When a C atom (bonded to 2 H, and to O and Hf of the surface) of intact adsorbed CH2 on hydroxylated monoclinic HfO2(-111), with 2.3 terminal OH and 2.3 bridging OH per nm² (coverage 0.76 per nm²) is calculated with r²SCAN on r²SCAN+rVV10 geometries (remark: at best metastable, as a reacted form is lower; a bond of the surface opens), the Bader charge of C (ground state) is -0.02 e, the Bader charge of C (with the core hole, counting its charge) is -0.68 e and the adsorbate's gain of Bader electrons with the core hole (which overstates the charge transfer) is 0.76.
We ran r²SCAN on r²SCAN+rVV10 geometries on a C atom (in C9H21O3Ti; bonded to H, O and 2 C; C-O 1.45 Å, C-C 1.51 to 1.52 Å; one of 2 alike) of the adsorbed product of the step Ti(OiPr)4 → Ti(OiPr)3* + OiPr* on clean (101) face of TiO₂ in the anatase structure (coverage 0.86 per nm²) (remark: the product may have lower forms) and found that its Bader charge of C (ground state) is 0.49 e, its Bader charge of C (with the core hole, counting its charge) is -0.58 e and its adsorbate's gain of Bader electrons with the core hole (which overstates the charge transfer) is 0.19.
We ran r²SCAN on r²SCAN+rVV10 geometries on a C atom (bonded to 3 H and C; one of 3 alike) of intact adsorbed Ta(NtBu)(NMe2)3 on hydroxyl-terminated α-Al₂O₃(0001) at a bridging OH coverage of 15.3 nm⁻² (coverage 0.73 per nm²) and found that its Bader charge of C (ground state) is 0.04 e, its Bader charge of C (with the core hole, counting its charge) is -1.07 e, its adsorbate's gain of Bader electrons with the core hole (which overstates the charge transfer) is 0.09 and its range of the initial-state C 1s shifts over the like atoms (highest less lowest) is 0.15 eV.
We ran r²SCAN on r²SCAN+rVV10 geometries on a C atom (bonded to H, 2 C and Co; one of 5 alike) of intact adsorbed CoCp(CO)2 on bare m-ZrO₂(1̄11) surface (coverage 0.75 per nm²) and found that its Bader charge of C (ground state) is -0.14 e and its range of the initial-state C 1s shifts over the like atoms (highest less lowest) is 0.13 eV.
When a C atom (in C2H6N; bonded to 3 H and N; one of 2 alike) of the adsorbed product of the step Ti(NMe2)4 → Ti(NMe2)3* + NMe2* on adsorbate-free Ir(111) (coverage 0.98 per nm²) is calculated with r²SCAN on r²SCAN+rVV10 geometries (remark: the product may have lower forms), the Bader charge of C (ground state) is 0.33 e, the Bader charge of C (with the core hole, counting its charge) is -0.77 e, the adsorbate's gain of Bader electrons with the core hole (which overstates the charge transfer) is 0.64 and the range of the initial-state C 1s shifts over the like atoms (highest less lowest) is 0.10 eV.
When a C atom (in C9H17N2Zr; bonded to 3 H and N; one of 4 alike) of the adsorbed product of the step ZrCp(NMe2)3 → Zr(C5H5)(NMe2)2* + NMe2* on bare (100) face of TiN (coverage 0.86 per nm²) is calculated with r²SCAN on r²SCAN+rVV10 geometries (remark: the program warned about the relaxation's electronic state; the product may have lower forms; the hole is probably overscreened in this small cell), the Bader charge of C (with the core hole, counting its charge) is -0.79 e and the adsorbate's gain of Bader electrons with the core hole (which overstates the charge transfer) is 0.70.
When a C atom (in C6H19AlN3; bonded to 3 H and N; C-N 1.45 Å; one of 4 alike) of reacted Al(NMe2)3 (turned into C6H19AlN3 (with H from the slab, on O)) on Si(100)-(2×1) slab with one OH at the same end of every dimer in a row and one H at the opposite end (coverage 0.85 per nm²) is calculated with r²SCAN on r²SCAN+rVV10 geometries (remark: the surface is metastable, as it has a lower form; other products may be lower), the Bader charge of C (ground state) is 0.41 e, the Bader charge of C (with the core hole, counting its charge) is -0.73 e, the adsorbate's gain of Bader electrons with the core hole (which overstates the charge transfer) is 0.07 and the range of the initial-state C 1s shifts over the like atoms (highest less lowest) is 0.19 eV.
We ran r²SCAN on r²SCAN+rVV10 geometries on a C atom (in a molecule with no bond to the surface; bonded to 3 C and Ru; one of 2 alike) of intact adsorbed Ru(EtCp)2 on H_fcc/Ru(0001) at θ_H = 1 (coverage 0.99 per nm²) (remark: the hole is probably overscreened in this small cell) and found that its Bader charge of C (with the core hole, counting its charge) is -1.20 e and its adsorbate's gain of Bader electrons with the core hole (which overstates the charge transfer) is 0.26.
We ran r²SCAN on r²SCAN+rVV10 geometries on a C atom (bonded to 2 H, O and C) of intact adsorbed EtOH on a-Si₃N₄ terminated by F (4.3 nm⁻²) and NH (4.3 nm⁻²) (coverage 0.86 per nm²) (remark: one small patch, and a learned potential made the glass; the surface is metastable, as it has a lower form) and found that its Bader charge of C (ground state) is 0.42 e, its Bader charge of C (with the core hole, counting its charge) is -0.62 e and its adsorbate's gain of Bader electrons with the core hole (which overstates the charge transfer) is 0.14.
We ran r²SCAN on r²SCAN+rVV10 geometries on a C atom (in C2H5; bonded to 2 H and C, and to O of the surface) of reacted ZnEt2 (split into C2H5Zn (on Cu and O) and C2H5O (with O from the slab, with no bond to the surface)) on bare (111) face of Cu₂O (coverage 0.81 per nm²) (remark: another termination may be more stable; the surface is metastable, as it has a lower form; includes a rearrangement of the slab; other products may be lower) and found that its Bader charge of C (ground state) is 0.49 e.
We ran r²SCAN on r²SCAN+rVV10 geometries on a C atom (in CH3Al; bonded to 3 H and Al) of the adsorbed product of the step AlMe2* → AlMe* + Me* (earlier: AlMe3 monomer dissociates at its bond to Me) on adsorbate-free W(110) (coverage 0.88 per nm²) (remark: the product may have lower forms) and found that its Bader charge of C (ground state) is -0.77 e.
When a C atom (in C2H6Al; bonded to 3 H and Al, and to Ti of the surface) of reacted AlHMe2 (split into C2H6Al (on Si and Ti) and H (on Si and Ti)) on bare C54-phase TiSi₂(001) (coverage 0.64 per nm²) is calculated with r²SCAN on r²SCAN+rVV10 geometries (remark: the thin slab distorts; the surface is metastable, as it has a lower form; other products may be lower), the Bader charge of C (ground state) is -0.70 e, the Bader charge of C (with the core hole, counting its charge) is -1.37 e and the adsorbate's gain of Bader electrons with the core hole (which overstates the charge transfer) is 0.43.
When a C atom (bonded to H and 2 O) of intact adsorbed HCOOH on fluorinated ZnO(101̄0) (wurtzite) with F at 11.9 per nm² (coverage 0.75 per nm²) is calculated with r²SCAN on r²SCAN+rVV10 geometries (remark: the surface is metastable, as it has a lower form; at best metastable, as a reacted form is lower), the Bader charge of C (ground state) is 1.63 e.
When a C atom (bonded to 3 H and Ga) of intact adsorbed GaMe3 on AlN(0001) with 3/4 ML of F (1 ML = one per top-layer Al atom) (coverage 1.00 per nm²) is calculated with r²SCAN on r²SCAN+rVV10 geometries (remark: the slab has an unscreened polarization field; at best metastable, as a reacted form is lower; a bond of the surface opens), the Bader charge of C (ground state) is -0.42 e, the Bader charge of C (with the core hole, counting its charge) is -1.23 e and the adsorbate's gain of Bader electrons with the core hole (which overstates the charge transfer) is 0.13.
We ran r²SCAN on r²SCAN+rVV10 geometries on a C atom (bonded to 2 O, and to Al of the surface) of intact adsorbed CO2 on adsorbate-free Al(111) (coverage 0.91 per nm²) (remark: at best metastable, as a reacted form is lower) and found that its Bader charge of C (ground state) is 0.80 e, its Bader charge of C (with the core hole, counting its charge) is -0.15 e and its adsorbate's gain of Bader electrons with the core hole (which overstates the charge transfer) is 1.04.
We ran r²SCAN on r²SCAN+rVV10 geometries on a C atom (in C9H15Pt; bonded to 2 H and C, and to Pt of the surface) of the adsorbed product of the step Pt(MeCp)Me3 → C9H15Pt* + H* (Pt(MeCp)Me3 dissociates at a C-H bond of the ring's methyl) on Pt(111) with a quarter monolayer of O adsorbed at fcc hollows in a (2×2) pattern (coverage 0.94 per nm²) (remark: the program warned about the relaxation's electronic state; the product may have lower forms) and found that its Bader charge of C (ground state) is -0.06 e, its Bader charge of C (with the core hole, counting its charge) is -1.08 e and its adsorbate's gain of Bader electrons with the core hole (which overstates the charge transfer) is 0.84.
When a C atom (in C9H17N2Zr; bonded to H, 2 C and Zr; one of 5 alike) of the adsorbed product of the step Ge-H* + ZrCp(NMe2)3 → Ge-Zr(C5H5)(NMe2)2* + HNMe2 on Ge(100)-(2×1), with one H on each dimer atom (coverage 0.78 per nm²) is calculated with r²SCAN on r²SCAN+rVV10 geometries (remark: the product may have lower forms), the Bader charge of C (ground state) is -0.24 e, the Bader charge of C (with the core hole, counting its charge) is -1.30 e, the adsorbate's gain of Bader electrons with the core hole (which overstates the charge transfer) is 0.20 and the range of the initial-state C 1s shifts over the like atoms (highest less lowest) is 0.13 eV.
When a C atom (bonded to 3 H and Pt; one of 3 alike) of intact adsorbed Pt(MeCp)Me3 on adsorbate-free Co(0001) (coverage 1.19 per nm²) is calculated with r²SCAN on r²SCAN+rVV10 geometries (remark: at best metastable, as a reacted form is lower; the hole is probably overscreened in this small cell; a charge-transfer final state, so the main line may lie higher), the Bader charge of C (with the core hole, counting its charge) is -1.03 e and the adsorbate's gain of Bader electrons with the core hole (which overstates the charge transfer) is 0.78.
We ran r²SCAN on r²SCAN+rVV10 geometries on a C atom (bonded to H, 2 C and Mg, and to Ta of the surface; C-C 1.42 to 1.43 Å, C-Mg 2.38 Å, C-surface Ta 2.81 Å) of intact adsorbed MgCp2 on clean (100) facet of the cubic polymorph of TaN (distorted structure) (coverage 0.65 per nm²) (remark: the thin slab distorts; the surface is metastable, as it has a lower form; partly dissociated, with a bond stretched by over 18%) and found that its Bader charge of C (ground state) is -0.30 e, its Bader charge of C (with the core hole, counting its charge) is -1.34 e and its adsorbate's gain of Bader electrons with the core hole (which overstates the charge transfer) is 0.61.
When a C atom (in C4H13HfN2O; bonded to 3 H and N; one of 4 alike) of the adsorbed product of the step O-Hf(NMe2)3* + H2O → O-Hf(NMe2)2(OH)* + HNMe2 (earlier: Hf(NMe2)4 binds at O-H and loses NMe2 as HNMe2) on hexagonal La₂O₃(0001) hydroxylated to 10.0 OH groups/nm² (coverage 0.83 per nm²) is calculated with r²SCAN on r²SCAN+rVV10 geometries (remark: one of several forms of this termination; the surface is metastable, as it has a lower form; the product may have lower forms; a little less sure, as it converged slowly), the Bader charge of C (with the core hole, counting its charge) is -0.76 e and the adsorbate's gain of Bader electrons with the core hole (which overstates the charge transfer) is 0.12.
When a C atom (bonded to 6 Ti at 2.01 to 2.16 Å; 4.1 Å from the defect's centre; 2.0 Å into the electrode from the electrode's outer plane) at F on C's site (2.1 Å into the electrode from the electrode's outer plane) in a stack of monoclinic HfO2(001) between Ti3AlC(001) electrodes is calculated with r²SCAN (remark: one small model of the interface; includes a wider rearrangement of the stack; the stack's own moments are left out), the Bader charge of C (ground state) is -2.30 e.
We ran r²SCAN on r²SCAN+rVV10 geometries on a C atom (in C6H15O6Si; bonded to 3 H and C; one of 3 alike) of the adsorbed product of the step O-Si(OEt)3* + O3 → O-Si(OEt)2(OCHMe-OOOH)* (earlier: Si(OEt)4 binds at O-H and loses OEt as EtOH) on (101)-oriented α-cristobalite SiO₂ with a single-silanol surface concentration of 4.9 × 10¹⁴ cm⁻² (coverage 0.61 per nm²) (remark: the product may have lower forms) and found that its Bader charge of C (ground state) is 0.05 e, its Bader charge of C (with the core hole, counting its charge) is -1.11 e, its adsorbate's gain of Bader electrons with the core hole (which overstates the charge transfer) is 0.05 and its range of the initial-state C 1s shifts over the like atoms (highest less lowest) is 0.26 eV.
We ran r²SCAN on r²SCAN+rVV10 geometries on a C atom (in C2H5Zn; bonded to 3 H and C) of the adsorbed product of the step ZnEt2 → ZnEt* + Et* on adsorbate-free Ni(111) (coverage 1.20 per nm²) (remark: the product may have lower forms; the hole is probably overscreened in this small cell; a charge-transfer final state, so the main line may lie higher) and found that its Bader charge of C (with the core hole, counting its charge) is -1.09 e and its adsorbate's gain of Bader electrons with the core hole (which overstates the charge transfer) is 0.55.
When a C atom (in a molecule with no bond to the surface; bonded to 3 C and Pt) of intact adsorbed Pt(MeCp)Me3 on bare (110) face of NiAl (coverage 1.08 per nm²) is calculated with r²SCAN on r²SCAN+rVV10 geometries, the Bader charge of C (ground state) is -0.12 e.
When a C atom (in C5H5Mg; bonded to H, 2 C and Mg; one of 5 alike) of reacted MgCp2 (split into C5H5Mg (on Cu) and C5H5 (on Cu)) on bare Cu(100) (coverage 0.99 per nm²) is calculated with r²SCAN on r²SCAN+rVV10 geometries (remark: other products may be lower), the Bader charge of C (ground state) is -0.27 e.
When an added carbon atom in amorphous W₄N (in one cell, at the highest saddle of the easiest endless path, with nearby atoms W 1.93, W 1.98, W 2.18, W 2.23, W 2.36 Å away) is calculated with r²SCAN (remark: a learned potential made the glass), the Bader charge of C is -1.46 e, the rough partial volume of C is 7.4 Å³ and the largest displacement of a host atom (one of W) is 0.48 Å.
When a C atom (bonded to 3 C, and to Rh of the surface) of intact adsorbed Ru(EtCp)2 on adsorbate-free Rh(111) (coverage 1.01 per nm²) is calculated with r²SCAN on r²SCAN+rVV10 geometries (remark: partly dissociated, with a bond stretched by over 18%), the Bader charge of C (ground state) is -0.06 e, the Bader charge of C (with the core hole, counting its charge) is -1.11 e and the adsorbate's gain of Bader electrons with the core hole (which overstates the charge transfer) is 0.91.
When a C atom (bonded to 2 F and C, and to As of the surface) of intact adsorbed hexafluorobutadiene on bare (110) face of GaAs (coverage 0.74 per nm²) is calculated with r²SCAN on r²SCAN+rVV10 geometries, the Bader charge of C (ground state) is 0.96 e, the Bader charge of C (with the core hole, counting its charge) is 0.14 e and the adsorbate's gain of Bader electrons with the core hole (which overstates the charge transfer) is 0.54.
We ran r²SCAN on the Cᵢ-Ti_Si associate in 4H-SiC (4H polytype, charge 0, on the Si site with 4 C at 1.88 to 1.89 Å and the C site with 4 Si at 1.89 Å, atom: C with 3 Si at 1.83 Å and 1 Ti at 2.06 Å, 2.1 Å from the defect) and found that its Bader charge of C (ground state) is -2.59 e and its change in the Bader charge of C (from the perfect crystal) is 0.14 e.
When a C atom (bonded to H and 2 O) of intact adsorbed HCOOH on bare In0.5Ga0.5As(110) (coverage 0.69 per nm²) is calculated with r²SCAN on r²SCAN+rVV10 geometries (remark: the alloy is an ordered stand-in), the Bader charge of C (ground state) is 1.63 e.
We ran r²SCAN on Cᵢ in hafnium nitride HfN (Fm3̄m) (another low site, C takes a site of N and pushes that atom out, C next to 1 N, host N displaced off the lattice sites, 0.01 Å from the nearest ideal N site) and found that its Bader charge of C is -1.27 e and its Bader volume of C is 10.8 Å³.
When a C atom (in C3H10NSi; bonded to 3 H and Si; one of 3 alike) of reacted SiMe3(NHSiMe3) (split into C3H9Si (on Si) and C3H10NSi (on Si)) on clean NiSi(010) surface (indexed in Pnma with b as the shortest axis) (coverage 0.44 per nm²) is calculated with r²SCAN on r²SCAN+rVV10 geometries (remark: the thin slab distorts; the surface is metastable, as it has a lower form; other products may be lower), the Bader charge of C (ground state) is -0.71 e and the range of the initial-state C 1s shifts over the like atoms (highest less lowest) is 0.17 eV.